First-principles data

Crystal & Symmetry & Case & Functional & Remark & Result \\
\hline
α-quartz silica & P3$_2$21 & Sn dopant on a Si site adjacent to a S dopant on an O site, net spin 0 μB at charge +2 and 1 μB at charge +1, in a metastable form at charge +2 & HISS & it has rearranged away from the named sites; one charge is never the lowest (negative U); a lower electronic state was found; such values missed their lab check & ΔE$_{rel}$ at q = +2, initial geometry q = +1 2.81 eV; ΔE$_{rel}$ at q = +1, initial geometry q = +2 3.91 eV \\
monoclinic hafnium oxide & - & Li in an interstitial position adjacent to a Ti dopant on a Hf site, net spin 0 μB at charge +1 and 1 μB at charge 0 & DD-r²SCAN & such values missed their lab check & ΔE$_{rel}$ at q = +1, initial geometry q = 0 1.05 eV; S (q = +1, from the q = 0 geometry) 24; effective phonon energy ħΩ in charge state +1, along the +1/0 configuration coordinate 37 meV; ΔE$_{rel}$ at q = 0, initial geometry q = +1 1.17 eV; S (q = 0, from the q = +1 geometry) 28; effective phonon energy ħΩ in charge state 0, along the +1/0 configuration coordinate 36 meV \\
wurtzite aluminum nitride & - & Al vacancy adjacent to a Si dopant on an Al site, net spin 2 μB at charge +2 and 3 μB at charge +1, in a metastable form at charge +2 & HSE06 hybrid DFT & may be a broken-symmetry spin state; the spin is unsure; the pair isn't bound at some charges; such values missed their lab check & ΔE$_{rel}$ at q = +2, initial geometry q = +1 0.75 eV; S (q = +2, from the q = +1 geometry) 12; effective phonon energy ħΩ in charge state +2, along the +2/+1 configuration coordinate 56 meV; ΔE$_{rel}$ at q = +1, initial geometry q = +2 0.64 eV; S (q = +1, from the q = +2 geometry) 9.7; effective phonon energy ħΩ in charge state +1, along the +2/+1 configuration coordinate 55 meV \\
zinc-blende gallium phosphide & - & Nb dopant on a Ga site, net spin 1 μB at charge +1 and 2 μB at charge 0 & r2SCAN meta-GGA & such values missed their lab check & ΔE$_{rel}$ at q = +1, initial geometry q = 0 0.11 eV; S (q = +1, from the q = 0 geometry) 3.9; effective phonon energy ħΩ in charge state +1, along the +1/0 configuration coordinate 24 meV; ΔE$_{rel}$ at q = 0, initial geometry q = +1 0.11 eV; S (q = 0, from the q = +1 geometry) 3.8; effective phonon energy ħΩ in charge state 0, along the +1/0 configuration coordinate 25 meV \\
silicon-I & - & Si interstitial adjacent to Ge on a lattice site, net spin 0 μB at charge +2 and 1 μB at charge +1 & HSE06 hybrid DFT & one charge is never the lowest (negative U); from an extrapolated curve; such values missed their lab check & ΔE$_{rel}$ at q = +1, initial geometry q = +2 0.21 eV; S (q = +1, from the q = +2 geometry) 11 \\
4H-silicon carbide & - & C vacancy adjacent to a P dopant on a Si site, on the quasi-cubic site of C and the quasi-cubic site of Si, net spin 1 μB at charge +2 and 0 μB at charge +1, in a metastable form at charge +1 & DD-r²SCAN & such values missed their lab check & ΔE$_{rel}$ at q = +2, initial geometry q = +1 0.46 eV; S (q = +2, from the q = +1 geometry) 8.9; effective phonon energy ħΩ in charge state +2, along the +2/+1 configuration coordinate 46 meV; ΔE$_{rel}$ at q = +1, initial geometry q = +2 0.46 eV; S (q = +1, from the q = +2 geometry) 8.5; effective phonon energy ħΩ in charge state +1, along the +2/+1 configuration coordinate 47 meV \\
diamond-cubic germanium & - & In on a lattice site adjacent to Al on a lattice site, net spin 1 μB at charge -1 and 0 μB at charge -2 & r2SCAN meta-GGA & the pair isn't bound at some charges; such values missed their lab check & ΔE$_{rel}$ at q = -1, initial geometry q = -2 0.06 eV; S (q = -1, from the q = -2 geometry) 4.3; effective phonon energy ħΩ in charge state -1, along the -1/-2 configuration coordinate 14 meV; ΔE$_{rel}$ at q = -2, initial geometry q = -1 0.12 eV; S (q = -2, from the q = -1 geometry) 7.7; effective phonon energy ħΩ in charge state -2, along the -1/-2 configuration coordinate 16 meV \\
beta-Si3N4 & P63/m & Ge on Si's site next to Ge on Si's site, net spin 0 μB at charge 0 and 1 μB at charge -1 & HSE06 hybrid DFT & one charge is never the lowest (negative U); the pair isn't bound at some charges; from an extrapolated curve; such values missed their lab check & ΔE$_{rel}$ at q = -1, initial geometry q = 0 1.40 eV; S (q = -1, from the q = 0 geometry) 32 \\
zinc-blende ZnS & F-43m & Ag on Zn's site, net spin 1 μB at charge 0 and 0 μB at charge -1 & DD-r²SCAN & such values missed their lab check & ΔE$_{rel}$ at q = 0, initial geometry q = -1 0.23 eV; S (q = 0, from the q = -1 geometry) 10; effective phonon energy ħΩ in charge state 0, along the 0/-1 configuration coordinate 18 meV; ΔE$_{rel}$ at q = -1, initial geometry q = 0 0.27 eV; S (q = -1, from the q = 0 geometry) 11; effective phonon energy ħΩ in charge state -1, along the 0/-1 configuration coordinate 21 meV \\
monoclinic gallium oxide & - & O vacancy adjacent to a Li dopant on a Ga site, on the Ga site with 6 O neighbours at a mean 2.00 Å and the O site with 3 Ga neighbours at a mean 1.87 Å, net spin 1 μB at charge -1 and 0 μB at charge -2, in a metastable form at charge -1 & HSE06 hybrid DFT & one charge is never the lowest (negative U); such values missed their lab check & ΔE$_{rel}$ at q = -1, initial geometry q = -2 1.25 eV; S (q = -1, from the q = -2 geometry) 40; effective phonon energy ħΩ in charge state -1, along the -1/-2 configuration coordinate 26 meV; ΔE$_{rel}$ at q = -2, initial geometry q = -1 1.43 eV; S (q = -2, from the q = -1 geometry) 38; effective phonon energy ħΩ in charge state -2, along the -1/-2 configuration coordinate 33 meV \\
zinc-blende boron nitride & - & B vacancy, net spin 1 μB at charge -2 and 0 μB at charge -3 & HSE06 hybrid DFT & such values missed their lab check & ΔE$_{rel}$ at q = -2, initial geometry q = -3 0.49 eV; S (q = -2, from the q = -3 geometry) 4.0; effective phonon energy ħΩ in charge state -2, along the -2/-3 configuration coordinate 110 meV; ΔE$_{rel}$ at q = -3, initial geometry q = -2 0.58 eV; S (q = -3, from the q = -2 geometry) 4.4; effective phonon energy ħΩ in charge state -3, along the -2/-3 configuration coordinate 121 meV \\
diamond (carbon) & - & Na on a lattice site, net spin 3 μB at charge 0 and 2 μB at charge -1 & HISS & the spin is unsure; such values missed their lab check & ΔE$_{rel}$ at q = 0, initial geometry q = -1 0.11 eV; S (q = 0, from the q = -1 geometry) 4.9; effective phonon energy ħΩ in charge state 0, along the 0/-1 configuration coordinate 22 meV; ΔE$_{rel}$ at q = -1, initial geometry q = 0 0.23 eV; S (q = -1, from the q = 0 geometry) 6.1; effective phonon energy ħΩ in charge state -1, along the 0/-1 configuration coordinate 39 meV \\